Calculated properties

MACE-MPA-0 (machine-learned potential) predicts that Fe3NiB4 (Imm2) has a shear modulus (Hill average) of 140.6 GPa, a Young's modulus (Hill average) of 353.2 GPa, a Poisson's ratio (Hill average) of 0.256, a longitudinal speed of sound in a polycrystal of 7.731 km/s, a transverse speed of sound in a polycrystal of 4.426 km/s and an elastic Debye temperature of 738.4 K.